Computed values

MnFe5Se6 [P-3m1, trigonal], ε_biax = -1.2% in the (0001) plane by LDA (remark: doubtful) → energy relative to the unstrained cell 2.977 meV/atom
Sr2PtTeO6 [I4/m], +1.5% biaxial strain in the (100) plane, other dimensions held by SevenNet-l3i5 (machine-learned potential) → energy relative to the unstrained cell 6.035 meV/atom, mean in-plane stress, positive in tension 4.020 GPa
Ba2FeNbO6 [P4/mmm, tetragonal], ε_biax = -1.5% in the (001) plane by CHGNet 0.3.0 (machine-learned potential) → energy relative to the unstrained cell 5.223 meV/atom, mean in-plane stress, positive in tension -4.131 GPa
α-quartz GeO2 [P3221], +1.2% biaxial strain in the (0001) plane by rigid-ion Morse (force field) → energy relative to the unstrained cell 0.518 meV/atom, mean in-plane stress, positive in tension 0.413 GPa
Cd2STe [P3m1, trigonal], ε_biax = +1% in the (0001) plane by LDA → energy relative to the unstrained cell 1.509 meV/atom, mean in-plane stress, positive in tension 0.830 GPa
WMo3S6Te2 [Imm2], -1.5% biaxial strain in the (010) plane by r²SCAN+D3(BJ) → energy relative to the unstrained cell 7.375 meV/atom, mean in-plane stress, positive in tension -3.882 GPa
SnSi4C5 [I-4m2, tetragonal], ε_biax = -3% in the (100) plane by PET-OMAD-S (machine-learned potential) → energy relative to the unstrained cell 31.48 meV/atom, mean in-plane stress, positive in tension -15.24 GPa
SnSiO4 [Pmn2_1, orthorhombic], ε_biax = +0.75% in the (100) plane by LDA → energy relative to the unstrained cell 1.413 meV/atom, mean in-plane stress, positive in tension 3.003 GPa
Ca6MgTl [R-3m, rhombohedral], ε_biax = -1.5% in the (0001) plane by SevenNet-l3i5 (machine-learned potential) → energy relative to the unstrained cell 1.985 meV/atom, mean in-plane stress, positive in tension -0.609 GPa
Fe3Co2Pd5 [C2/m, monoclinic], ε_biax = +1.6% in the (100) plane by EAM (force field) → energy relative to the unstrained cell 6.238 meV/atom, mean in-plane stress, positive in tension 4.651 GPa
cooperite (PtS), ε_biax = -2% in the (001) plane by optB88-vdW → energy relative to the unstrained cell 6.742 meV/atom, mean in-plane stress, positive in tension -2.994 GPa
Al2O3 [R3m, rhombohedral], ε = +1.5% along [11-20], all other strain components zero by PBE (remark: doubtful) → energy relative to the unstrained cell 2.137 meV/atom
Ga6AlP2As5 [Cm, monoclinic], -0.5% uniaxial deformation along [100] by GFN1-xTB (tight binding) → energy relative to the unstrained cell 0.109 meV/atom, uniaxial stress, positive in tension -0.300 GPa
VSSe, sheet, under an in-plane biaxial strain of +1% by LDA (remark: doubtful) → energy relative to the unstrained cell 1.919 meV/atom, mean in-plane stress, positive in tension 0.964 N/m
CsKCl2 [R-3m, rhombohedral], ε_biax = +1% in the (0001) plane by SevenNet-0+D3(BJ) (machine-learned potential) → energy relative to the unstrained cell 0.487 meV/atom, mean in-plane stress, positive in tension 0.209 GPa
Ga5P4As [R3m, rhombohedral], -1.6% uniaxial deformation along [1-100] by SevenNet-l3i5 (machine-learned potential) → energy relative to the unstrained cell 1.696 meV/atom, uniaxial stress, positive in tension -1.583 GPa
HfZr2TiO8 [C222, orthorhombic], under biaxial strain of -3% in the (001) plane, other dimensions fixed by LDA → energy relative to the unstrained cell 33.14 meV/atom, mean in-plane stress, positive in tension -13.80 GPa
cubic BaTiO3, +0.5% uniaxial deformation along [110] by PBEsol → energy relative to the unstrained cell 0.228 meV/atom, uniaxial stress, positive in tension 1.454 GPa
Ti8Al4CN3 [P2/m, monoclinic], ε_biax = +2% in the (001) plane by PBE → energy relative to the unstrained cell 9.887 meV/atom, mean in-plane stress, positive in tension 5.742 GPa
Pb2HfTiO6 [Fm-3m, cubic], +1.2% uniaxial deformation along [110] by PBEsol → energy relative to the unstrained cell 0.508 meV/atom, uniaxial stress, positive in tension 1.521 GPa
MgZnSSe [P3m1, trigonal], ε_biax = +3% in the (0001) plane by PBEsol+U → energy relative to the unstrained cell 10.99 meV/atom, mean in-plane stress, positive in tension 2.784 GPa
TiTaAl6 [Cmmm, orthorhombic], under biaxial strain of +3% in the (001) plane, other dimensions fixed by EAM (force field) → energy relative to the unstrained cell 13.23 meV/atom, mean in-plane stress, positive in tension 3.116 GPa
Ti2GaAl [Pmm2, orthorhombic], +3% uniaxial deformation along [100] by PET-OMat-S (machine-learned potential) → energy relative to the unstrained cell 5.198 meV/atom, uniaxial stress, positive in tension 3.298 GPa
Ag2CuSn [P2_1/m, monoclinic], ε_biax = -2.4% in the (001) plane by PET-OMat-S (machine-learned potential) → energy relative to the unstrained cell 2.902 meV/atom, mean in-plane stress, positive in tension -0.914 GPa
ZnSiN2 [P3m1, trigonal], ε_biax = -1.2% in the (0001) plane by PBE → energy relative to the unstrained cell 3.882 meV/atom, mean in-plane stress, positive in tension -4.758 GPa
MgZnO2 [P-4m2, tetragonal], shear strain of +1.8% between the [100] and [001] directions by AM05 → energy relative to the unstrained cell 0.842 meV/atom, shear stress 1.264 GPa
SnGe [Cm, monoclinic], ε_biax = +0.5% in the (001) plane by PET-OMat-S (machine-learned potential) → energy relative to the unstrained cell 0.226 meV/atom, mean in-plane stress, positive in tension 0.305 GPa
Ruddlesden-Popper Sr3Fe2O6, ε_biax = -1.2% in the (110) plane by PET-OMat-S (machine-learned potential) → energy relative to the unstrained cell 3.199 meV/atom, mean in-plane stress, positive in tension -2.992 GPa
TaNbP2 [Imm2], -0.8% biaxial strain in the (001) plane by SevenNet-l3i5 (machine-learned potential) → energy relative to the unstrained cell 2.384 meV/atom, mean in-plane stress, positive in tension -2.969 GPa
HfSiC2 [P63mc], +0.8% biaxial strain in the (0001) plane by SevenNet-0 (machine-learned potential) → energy relative to the unstrained cell 1.406 meV/atom, mean in-plane stress, positive in tension 2.171 GPa
GaAl [R-3m, rhombohedral], ε_biax = +1.5% in the (10-10) plane by MACE-MPA-0 (machine-learned potential) → energy relative to the unstrained cell 1.854 meV/atom, mean in-plane stress, positive in tension 1.116 GPa
PdNiSi2 [P2_1/m, monoclinic], ε_biax = +2% in the (001) plane by MACE-MPA-0 (machine-learned potential) → energy relative to the unstrained cell 6.710 meV/atom, mean in-plane stress, positive in tension 3.855 GPa